DFT results

At the r2SCAN level, a Ga vacancy with added 2 H near the interface of amorphous Al2O3 on amorphous InGa3Zn2O8 (2.2 Å into the amorphous InGa3Zn2O8 from interface 1) (remark: one site in one model; the defect moves or rebonds away from this site; not checked against measurements) shows a passivation reaction energy (negative if exothermic) exchanging atoms with H2 molecules (Fermi level at mid-gap of amorphous InGa3Zn2O8) of -4.09 eV.

According to r2SCAN, a regular near-interface Si-Si bond in SiO2/Si(001) after H addition (model 2) (at a depth of 1.9 Å in the Si from interface 1) (remark: one site in one model; not checked against measurements) has a passivation reaction energy (negative if exothermic) exchanging atoms with H2 molecules (Fermi level at mid-gap of Si) of 0.72 eV.

According to HISS, an O vacancy with added H near the interface of amorphous SiO2 on amorphous InGaZnO4 (model 2) (2.1 Å into the amorphous InGaZnO4 from interface 2) (remark: one site in one model; a lower structure may be missing; the passivant doesn't stay bonded at the defect; its depth differs with its charge; not checked against measurements) has a passivation reaction energy (negative if exothermic) exchanging atoms with H2 molecules (Fermi level at mid-gap of amorphous InGaZnO4) of -1.62 eV.

At the r2SCAN level, an O vacancy with added 2 H near the interface of amorphous HfO2 on amorphous InGaZn4O7 (0.2 Å into the amorphous HfO2 from interface 1) (remark: one site in one model; the defect moves or rebonds away from this site; a lower structure may be missing; the passivant doesn't stay bonded at the defect; not checked against measurements) shows a passivation reaction energy (negative if exothermic) exchanging atoms with H2 molecules (Fermi level at mid-gap of amorphous InGaZn4O7) of -2.64 eV.

According to HISS, Hf replacing In, plus added H, near the interface of an amorphous HfO2 layer on amorphous In2O3 (distance from interface 1 into the amorphous In2O3: 3.0 Å) (remark: one site in one model; includes a wider rearrangement of the stack; not checked against measurements) has a passivation reaction energy (negative if exothermic) exchanging atoms with H2 molecules (Fermi level at mid-gap of amorphous In2O3) of -2.72 eV.

At the HISS level, O-deficient site (V_O) with 2 H added, close to the a-Al2O3/a-InGaZnO4 interface (distance from interface 2 into the amorphous InGaZnO4: 6.6 Å) (remark: one site in one model; a lower structure may be missing; the passivant doesn't stay bonded at the defect; a nearby site is lower; a lower state of another sort isn't counted; an unsure charge correction; not checked against measurements) shows a passivation reaction energy (negative if exothermic) exchanging atoms with H2 molecules (Fermi level at mid-gap of amorphous InGaZnO4) of -3.81 eV.

According to r2SCAN, an O vacancy with added H near the interface of amorphous Al2O3 on amorphous In3GaZn2O8 (0.4 Å into the amorphous Al2O3 from interface 2) (remark: one site in one model; a nearby site is lower; a lower state of another sort isn't counted; includes a wider rearrangement of the stack; a lower structure may be missing; the passivant doesn't stay bonded at the defect; its depth differs with its charge; not checked against measurements) has a passivation reaction energy (negative if exothermic) exchanging atoms with H2 molecules (Fermi level at mid-gap of amorphous In3GaZn2O8) of -0.77 eV.

According to r2SCAN, O-deficient site (V_O) with 2 H added, close to the a-HfO2/a-InGa3Zn2O8 interface (distance from interface 1 into the amorphous InGa3Zn2O8: 6.3 Å) (remark: one site in one model; a nearby site is lower; a lower state of another sort isn't counted; a lower structure may be missing; the passivant doesn't stay bonded at the defect; the defect moves or rebonds away from this site; includes a wider rearrangement of the stack; not checked against measurements) has a passivation reaction energy (negative if exothermic) exchanging atoms with H2 molecules (Fermi level at mid-gap of amorphous InGa3Zn2O8) of -3.03 eV.